Calculated properties

1. MgLa2InN (P4/mmm): r²SCAN (remark: doubtful) ρab (phonon-limited, 300 K) 67.43 μΩ·cm, ρph(300 K) along c 44.41 μΩ·cm, EPC constant λ 0.254, electronic mean free path at T = 300 K 9.920 nm
2. YNi2Ge (P63/mmc): r²SCAN ρab (phonon-limited, 300 K) 12.14 μΩ·cm, ρph(300 K) along c 34.92 μΩ·cm, EPC constant λ 0.375, electronic mean free path at T = 300 K 7.363 nm
3. NbRuIr2 (P4/mmm): r²SCAN ρab (phonon-limited, 300 K) 10.68 μΩ·cm, ρph(300 K) along c 9.250 μΩ·cm, EPC constant λ 0.380, electronic mean free path at T = 300 K 10.40 nm
4. Y3RuAu2 (P4/mmm): r²SCAN ρab (phonon-limited, 300 K) 19.00 μΩ·cm, ρph(300 K) along c 15.64 μΩ·cm, EPC constant λ 0.354, electronic mean free path at T = 300 K 7.625 nm
5. Ti3V3C4Si2 (P3m1), constrained to the Ti3Ta3C4Si2 lattice: GGA-PBEsol ρab (phonon-limited, 300 K) 28.72 μΩ·cm, ρph(300 K) along c 77.38 μΩ·cm, EPC constant λ 0.516, electronic mean free path at T = 300 K 5.072 nm
6. NbV2C2 (R-3m): r²SCAN ρab (phonon-limited, 300 K) 17.64 μΩ·cm, ρph(300 K) along c 16.07 μΩ·cm, EPC constant λ 0.390, electronic mean free path at T = 300 K 6.624 nm
7. LaTiIr2Ga (I-4m2): r²SCAN ρab (phonon-limited, 300 K) 47.52 μΩ·cm, ρph(300 K) along c 112.8 μΩ·cm, EPC constant λ 0.623, electronic mean free path at T = 300 K 2.704 nm
8. Sc4TiO4 (I4/m): r²SCAN ρab (phonon-limited, 300 K) 76.53 μΩ·cm, ρph(300 K) along c 190.3 μΩ·cm, EPC constant λ 0.970, electronic mean free path at T = 300 K 1.747 nm